wet-chemical scission of the organosilicate low-k model compound Si(CH3)2(OH)–OSi(OH)3 at its Si–O bond by HF combined with H3PO4 in aqueous medium, 3 additional explicit water molecules, 1 M preassociated etchant, associative pathway
functional: LC-ωPBE-D3(BJ)/SMD//B3LYP-D4
remark: this method missed its lab check; the change with temperature is unreliable
log10 of the reaction rate per bond in 1/s from the Eyring equation at 80 °C with the preassociated etchant complex at 1 M: -1.0
log10 of the reaction rate per bond in 1/s from the Eyring equation at 160 °C with the preassociated etchant complex at 1 M: -0.5

clean wz-ZnO(10-10) surface, surface Zn atom (bonded to 3 O, and to F of the adsorbate; level with the adsorbate-free surface's top heavy atom) beside reacted ClF3 (split into ClF2 (on O and Zn) and F (on Zn)), surface concentration Γ = 0.75 nm⁻²
functional: PBEsol ΔSCF on r2SCAN+rVV10 geometries
remark: its lab check passed, but had no case like this; other products may be lower
ΔBE(Zn 2p3/2) vs. the substrate peak: 0.15 eV

aqueous oxidation of the Si-H bond of Si-H at a corner of a ten-atom cage cut from silicon and capped with H, as on a (111) face (a cluster model of silicon) by ClO⁻, 3 extra explicit H2O, [etchant] = 1 M, multistep oxidation pathway
functional: PBE0-D3(BJ)/SMD//B3LYP-D4
remark: this method missed its lab check; only the oxidant's O transfer was searched, and its Cl transfer may be much faster
free energy of activation ΔG_act (25 °C, max. rise from reactants or any prior minimum): 76.4 kJ mol⁻¹
log₁₀(k_TST/s⁻¹) per bond (25 °C, [etchant] = 1 M): -0.6

quartz (silicon(IV) oxide) in P3_221, nearest-neighbor B_Si–P_Si pair, spin magnetic moments of 0 and 1 μB in charge states 0 and -1, respectively, metastable in charge state 0
functional: DD-r2SCAN
remark: one charge is never the lowest (negative U)
(0/1-) acceptor level above the valence band: 9.37 eV
(0/1-) acceptor level below the conduction band: 1.21 eV

Ir_i in amorphous GeO2, defect charge +3, EF at mid-gap, mean over cells (lowest-energy site in each)
functional: r2SCAN+rVV10 on r2SCAN geometries
remark: not checked against measurements; a learned potential made the glass
dissolution energy relative to bulk Ir: 5.00 eV
incorporation energy relative to an isolated Ir atom: -2.57 eV

zinc-blende ZnS in F-43m, Cr on Zn's site
functional: r2SCAN meta-GGA
unpaired-spin count for q = +2: 2
unpaired-spin count for q = +1: 3
unpaired-spin count for q = 0: 4
unpaired-spin count for q = -1: 5
Cr site-projected magnetic moment inside the PAW augmentation sphere, defect charge +2: 2.15 μB
Cr site-projected magnetic moment inside the PAW augmentation sphere, defect charge +1: 2.73 μB

cleavage of adsorbed SiCl4 to adsorbed SiCl3 plus adsorbed Cl on Ni-terminated δ-Ni2Si(100) (b < a < c) precovered to 22.9 Ni per nm², A = 1.05 nm²
functional: harmonic transition-state theory on optB88-vdW//rev-vdW-DF2
remark: the same calculation in rev-vdW-DF2 missed its lab check on clean surfaces' barriers; the saddle is mainly another motion than the bond's breaking; may be too fast, as any rise to the separated fragments isn't counted; further bonds break past the saddle
log10 of the forward rate constant in s⁻¹ at 200 °C: 11.3
log10 of the forward rate constant in s⁻¹ at 300 °C: 11.5
log10 of the forward rate constant in s⁻¹ at 400 °C: 11.7
base-10 logarithm of the reactive sticking coefficient at 300 °C: 0.0

interstitial O near the interface of amorphous HfO2 on amorphous InGaZn4O7, 5.1 Å into the amorphous InGaZn4O7 from interface 2, bonded to 2 Ga + 2 Zn at charge 0, bonded to 2 Ga + 2 Zn at charge -2
functional: TASK
remark: one site in one model; shallow levels aren't counted; the defect moves or rebonds away from this site
equilibrium trap charge state with EF at Ev of a-InGaZn4O7: 0.00 e
stable charge q with the Fermi energy at the amorphous InGaZn4O7 conduction-band edge: -2 e

cubic Y2O3 in Ia-3, Ti on Y's site, on the Y site with 6 O neighbours at a mean 2.28 Å, net spin 1 μB at charge 0 and 2 μB at charge -1
functional: HSE06 hybrid DFT
remark: such barriers missed their lab check, and real ones can be far lower
classical barrier for electron capture at charge state 0 (configuration-coordinate diagram): 0.13 eV

NbN in P-6m2, La on Nb's site, rich limits set by the pure elements or spontaneous vacancies, ignoring other compounds
functional: r2SCAN meta-GGA
remark: not checked against measurements
solution energy of La under Nb-rich conditions, relative to bulk La: 4.10 eV
solution energy of La under N-rich conditions, relative to bulk La: 1.44 eV

amorphous InGaZnO4 generated with a cooling rate of 270 K/ps, In atom (with a share of the trapped electrons; neighbours O at 2.16, 2.28, 2.37 and 2.57 Å; nearest metal Zn at 2.99 Å; 2.62 Å from the defect) at interstitial H (charge -1; as a hydroxyl; nearest metals In at 2.4 Å, In at 2.6 Å, Zn at 2.6 Å, Zn at 2.8 Å and Ga at 2.9 Å)
functional: r2SCAN meta-GGA
remark: such values missed their lab check, which had only other elements; a learned potential made the glass; it may ionize in a larger cell; metals trap two of the electrons, and in HSE06 such forms are almost never as stable as charge +1; includes a lasting rearrangement of the glass
indium-115 quadrupolar coupling C_Q: -246 MHz
quadrupole asymmetry parameter η: 0.72

the gas-phase oxidative addition Cu(hfac) + SiH2Cl2 → Cu(SiH2Cl)(hfac)Cl, hfac: hexafluoroacetylacetonate
functional: ωB97X-D3(BJ)
Hirshfeld stockholder charge of the first reactant's copper atom: 0.47 e
reacting Si-Cl bond distance in reactant 2: 2.04 Å
Si–Cl Mayer bond order in the second reactant (reacting bond): 1.18
Hirshfeld partial charge on the Si atom of the second reactant: 0.35 e

ordered Mg0.125Zn0.875Se in F-43m, Ru_i center, alloy with an ordered atomic arrangement
functional: HSE06 hybrid DFT
remark: a lower state may be missing; less sure for a partly filled d or f shell; the host's gap may be too narrow; this method missed its lab check
(2+/1+) double donor level above the valence band: 0.96 eV
(2+/1+) double donor level below the conduction band: 1.53 eV
(1+/0) donor level above the valence band: 1.72 eV
(1+/0) donor level below the conduction band: 0.78 eV

α-quartz germanium(IV) oxide in P3_121, Mg_Ge center, charge +2, spin 2, about C1 symmetry, nucleus: Ge with 4 O at 1.72 to 1.82 Å, 3.42 Å from the atom with the most spin
functional: r2SCAN on HSE06 geometries
remark: a lower, rearranged state exists; the ground state is unsure
⁷³Ge quadrupolar coupling constant: -37.3 MHz
net spin within the atom's Voronoi cell: -0.013 electrons

alpha-Al2O3 in R-3c, Ca on Al's site, charge +1, spin 1, about C1 symmetry, nucleus: Al with 6 O at 1.80 to 2.12 Å, 2.12 Å from the atom with the most spin
functional: HSE06 hybrid DFT
²⁷Al nuclear quadrupole coupling constant (NQCC): -6.72 MHz
η: 0.82
net spin within the atom's Voronoi cell: -0.007 electrons
atomic s spin population ρs (PAW sphere): -0.003 electrons
p-orbital spin population in the atom's PAW sphere: -0.004 electrons
d-projected spin magnetization within the atom's PAW sphere: -0.001 electrons

beta-gallium sesquioxide in C2/m, Ta_Ga center, charge +1, spin 1/2, on the Ga site with 6 O at a mean 2.00 Å, about Cs symmetry, nucleus: O with 3 Ga at 1.89 to 2.08 Å and 1 Ta at 2.14 Å, 2.14 Å from the atom with the most spin, mean of 2 alike
functional: DD-PBE0 on HSE06 geometries
remark: sensitive to the k-mesh
isotropic hyperfine parameter a for ¹⁷O: -3.21 MHz
¹⁷O dipolar hyperfine coupling T (A∥ = a_iso + 2T): -2.41 MHz
electric quadrupole interaction constant eQV_zz/h of O-17: -2.43 MHz
net spin within the atom's Voronoi cell: 0.039 electrons

Ta2N (tantalum heminitride) in P-31m, P_i center, kick-out configuration with P on the N site, in equilibrium with 1 bar PH3 and 1 bar H2, provided no compound precipitates
functional: PBEsol on rescaled r2SCAN geometries
remark: not checked against measurements; the lowest interstitial has a host atom off its site, which may take a high barrier to reach; in the undisturbed crystal it would dissolve less, bind to vacancies more strongly and perhaps move faster
common logarithm of the equilibrium P-to-host atom ratio in solid solution at 100 °C: -28.6
common logarithm of the equilibrium P-to-host atom ratio in solid solution at 400 °C: -15.7
common logarithm of the equilibrium P-to-host atom ratio in solid solution at 800 °C: -9.6

C (carbon) in Fd-3m, nearest-neighbor B_C–H_i pair, overall spin moment 0 μB when the defect charge is 0, 1 μB when it is -1
functional: HISS
remark: the pair isn't bound at some charges; such values missed their lab check
vertical optical ionization energy, electron to the conduction band, initial charge state -1: 3.13 eV
vertical optical emission energy, defect to valence band, charge -1 before capture: 2.89 eV

Zn at the coincidence interface of Ru(0001) with N-terminated WC-type TaN(0001), one solute atom per 1.01 nm², matched at 16:13 surface cells, rotated by 13.9°, TaN strained by 2.2% and 2.2%
functional: RPBE
remark: the same calculation in r2SCAN missed its lab check; an idealized interface, with no sites tried inside the TaN; the fracture surfaces are metastable
Rice-Wang change in work of separation per solute atom, solute on the TaN fracture surface (negative if embrittling): 0.44 eV

H_i in a-In-Ga-Sn-O (In:Ga:Sn = 1:1:1)
functional: HSE06 hybrid DFT
remark: a learned potential made the glass; not checked against measurements; some of its traps are shallow in r2SCAN, and may ionise in a larger cell
standard deviation among sites of the energy of the hydroxyl form with two neighbouring trapped electrons minus that of the hydride form in the -1 charge state: 0.22 eV

clean (2 × 1) Si(001) surface, band of the scissor of SiH2 bonded to two Ge (one mode per cell) at the reacting site after the step SiH2(g) → SiH2* (at the two atoms of one dimer (bare Ge and bare Ge)), simulation cell of 2.4 nm²
functional: r2SCAN+rVV10
remark: not checked against measurements; the product may have lower forms
integrated IR absorption intensity per cell, polarised along the surface normal: 65 km/mol

thermal ALD of TiSi2 on Si-terminated C49-TiSi2(021) (axes a < c < b) from Ti(N(CH3)2)3Cp, then SiH4, then H2, doses: 10 Pa for 2 s then 100 Pa for 10 s then 100 Pa for 10 s, with 5 s purges
functional: a mean-field microkinetic model on optB88-vdW//rev-vdW-DF2 (worse than guessing on published processes)
remark: this model missed its lab check; the model has no sink for the precursor's carbon, so any that stays limits growth; no growth of TiSi2, with solid Si3N4 favoured; that may be false, as this functional puts deposition too far uphill
net growth per cycle (GPC) of Si at 100 °C: 0.00 atoms/nm²
net growth per cycle (GPC) of Ti at 100 °C: 0.00 atoms/nm²

CaF2(111), reaction Ca* + 2 F* + HCOOH(g) → Ca vacancy + CaF(HCOO)(g) + HF(g) at a top Ca atom (originally bonded to 7 F), 1.52 nm² cell
functional: r2SCAN+rVV10
remark: this method missed its lab check on which materials etch
overall reaction energy per atom removed: 6.12 eV

fluorinated monoclinic HfO2(-111), with 18.3 F per nm², surface O atom (bonded to 3 Hf, and to O of the adsorbate; 3.1 Å below the adsorbate-free surface's top heavy atom) beside adsorbed atomic O, coverage 0.76 per nm²
functional: HSE06 ΔSCF on r2SCAN+rVV10 geometries
remark: its lab check passed, but had no case like this; the surface is metastable, as it has a lower form; a bond of the surface opens; less sure, as electrons probably drifted into a level that the hole pulls down
BE(O 1s) relative to E_vac of the surface prior to adsorption (single-line experimental calibration): 540.97 eV
ΔBE(O 1s) vs. the substrate peak: 3.03 eV

amorphous In-Ga-Zn oxide (In:Ga:Zn = 2:1:2), O atom (neighbours Zn at 1.95 Å (which has 4 O), Zn at 2.00 Å (4 O), Zn at 2.05 Å (5 O), In at 2.34 Å (5 O); 2.66 Å from the defect) at an O vacancy holding one H (charge -1; as H on metal; the missing O was bonded to 1 In, 1 Ga and 1 Zn; nearest metals Ga at 1.8 Å, Zn at 1.9 Å, Zn at 2.5 Å, In at 2.7 Å and Ga at 3.6 Å)
functional: LAK ΔSCF on r2SCAN geometries
remark: not checked against measurements; a learned potential made the glass; it may ionize in a larger cell; metals trap two of the electrons, and in HSE06 such forms are almost never as stable as charge +1; without the cell's charged background, about 0.2 eV higher per unit of positive charge
O 1s core-level shift (CLS) from the mean O binding energy in the pristine film: -0.70 eV

interstitially incorporated N2 molecule in amorphous indium-gallium oxide (In:Ga molar ratio of 3:1), mean over sites beside voids
functional: r2SCAN + transition-state theory
remark: a learned potential made the glass; not checked against measurements; a lower hop is often missed; one hop doesn't show how mobile it is
log10(Γ/s⁻¹) for N2 site-to-site hopping via the lowest barrier, q = 0, T = 100 °C: -12.8
log10(Γ/s⁻¹) for N2 site-to-site hopping via the lowest barrier, q = 0, T = 250 °C: -5.6
log10(Γ/s⁻¹) for N2 site-to-site hopping via the lowest barrier, q = 0, T = 400 °C: -1.6

zinc-doped Hf0.5Zr0.5O2, monoclinic P21/c polymorph, 3.12% cation-site substitution, 1.56% of O sites vacant as compensation, Zr16Hf15ZnO63 SQS supercell, one configuration, matched to the polar phase's (111) plane at +2% biaxial strain, own lowest-energy orientation
functional: r2SCAN+rVV10
average volume per cation: 33.58 Å³
average biaxial film stress σf (compressive negative): -1.7 GPa

AlN(0001) with 3/4 ML of F (1 ML = one per top-layer Al atom), surface F atom (bonded to 2 Al; 0.5 Å below the adsorbate-free surface's top heavy atom) beside reacted CF2 (split into C (on Al and N) and 2 × F (on Al)), surface concentration Γ = 1.00 nm⁻²
functional: HSE06 ΔSCF on r2SCAN+rVV10 geometries
remark: its lab check passed, but had no case like this; the slab has an unscreened polarization field; the slab's own field lowers the top's lines by roughly 0.55 eV against the substrate's; other products may be lower
BE(F 1s) relative to E_vac of the surface prior to adsorption (single-line experimental calibration): 692.14 eV

Ge_i in amorphous Si2N2O, defect charge +2, EF at mid-gap, mean over cells (lowest-energy site in each)
functional: r2SCAN+rVV10 on r2SCAN geometries
remark: not checked against measurements; a learned potential made the glass; the guest binds to a flaw of the glass in some cells
dissolution energy relative to bulk Ge: 3.07 eV
incorporation energy relative to an isolated Ge atom: -0.99 eV

amorphous oxide with a metal composition of In:Ga:Zn = 1:4:1, Ga atom (bonded to 4 O and 1 H; to 4 O without the defect; 1.92 Å from the defect) at an O vacancy holding one H (charge -1; as H on metal; the missing O was bonded to 1 In and 2 Ga; nearest metals In at 1.8 Å, Ga at 1.8 Å, Ga at 2.4 Å, Ga at 3.2 Å and Ga at 3.3 Å)
functional: LAK on r2SCAN geometries
remark: such values missed their lab check; a learned potential made the glass; metals trap two of the electrons, and in HSE06 such forms are almost never as stable as charge +1
NQCC C_Q for Ga-71: -14.0 MHz

Ar diffusion along the coincidence interface of Ru(0001) with Ti-terminated TiN(111), matched at 16:13 surface cells, rotated by 13.9°, TiN strained by 0.3% and 0.3%
functional: r2SCAN meta-GGA
remark: this method missed its lab check; an idealized interface
migration energy of the Ar–vacancy pair on Ru sites along [2-1-10]: 3.30 eV
migration energy of the Ar–vacancy pair on Ru sites along [01-10]: 3.30 eV

N(CH3)3 adsorbate on D0₂₃-type ZrAl3(110), Al termination
functional: r2SCAN+rVV10//rev-vdW-DF2
remark: the same calculation in rev-vdW-DF2 missed its lab check
chemisorption or physisorption energy (negative if bound): -1.26 eV
ΔEf (vs. CH4(g), NH3(g), H2(g)): 1.70 eV